Crystal, Case, Method, Remark, Result
layer of adsorbed C2H5C5H4 on an Ir(111) slab, in-plane cell area 1.61 nm², r²SCAN+rVV10//rev-vdW-DF2, "not checked against measurements; a forced packing, past saturation", "E_f per adsorbate at 4.3 nm⁻² (average, referenced to CH4(g) and H2(g)) 7.05 eV"
RhAl(110) slab with Al/Rh termination and a CHC adsorbate layer, in-plane cell area 1.01 nm², r²SCAN+rVV10//rev-vdW-DF2, not checked against measurements; the surface itself rearranges; at best metastable in rev-vdW-DF2, "E_f per adsorbate at 10.9 nm⁻² (average, referenced to CH4(g) and H2(g)) 4.56 eV"
NH2 adlayer on the Mo(110) surface, in-plane cell area 1.12 nm², r²SCAN+rVV10//rev-vdW-DF2, -, "E_f per adsorbate at 10.7 nm⁻² (average, referenced to NH3(g) and H2(g)) -0.96 eV; E_f per adsorbate at 12.5 nm⁻² (average, referenced to NH3(g) and H2(g)) -0.80 eV; E_f per adsorbate at 14.3 nm⁻² (average, referenced to NH3(g) and H2(g)) -0.61 eV"
adsorbed layer of NH2 on Si-terminated Mo3Si(110), in-plane cell area 1.35 nm², r²SCAN+rVV10//rev-vdW-DF2, not checked against measurements; the surface itself rearranges; at best metastable in rev-vdW-DF2, "E_f per adsorbate at 15.5 nm⁻² (average, referenced to NH3(g) and H2(g)) -0.07 eV"
C/t-MoSi2(112) adlayer system with atomic C on the Si termination, in-plane cell area 1.24 nm², optB88-vdW//rev-vdW-DF2, not checked against measurements, "E_f per adsorbate at 0.8 nm⁻² (average, referenced to CH4(g) and H2(g)) 2.21 eV"
"C adatom layer on the Si/Ti-terminated TiSi2(131) slab (Strukturbericht C54, bulk lattice parameters a < b < c)", in-plane cell area 1.11 nm², optB88-vdW//rev-vdW-DF2, "not checked against measurements; the surface itself rearranges; at best metastable in rev-vdW-DF2; may be far too high, as forms that rebuild the surface were set aside", "E_f per adsorbate at 10.9 nm⁻² (average, referenced to CH4(g) and H2(g)) 1.87 eV"
an adlayer of NbCp on Si-terminated NbSi2(10-12), 2.05 nm² cell, optB88-vdW//rev-vdW-DF2, not checked against measurements, "adlayer formation energy per adsorbate at 0.5/nm², with bulk Nb, gaseous CH4 and gaseous H2 as reference states 3.31 eV; adlayer formation energy per adsorbate at 1.0/nm², with bulk Nb, gaseous CH4 and gaseous H2 as reference states 3.32 eV; adlayer formation energy per adsorbate at 1.5/nm², with bulk Nb, gaseous CH4 and gaseous H2 as reference states 3.43 eV; adlayer formation energy per adsorbate at 3.9/nm², with bulk Nb, gaseous CH4 and gaseous H2 as reference states 4.10 eV"
Ti5Si3(0001) slab with Si/Ti termination and a CN adsorbate layer, in-plane cell area 1.44 nm², rev-vdW-DF2, not checked against measurements; the surface itself rearranges; at best metastable in rev-vdW-DF2; the program warned about an electronic state, "ΔE_f per adsorbate at θ = 9.7 nm⁻² (ref. CH4(g), NH3(g), H2(g)) 1.99 eV"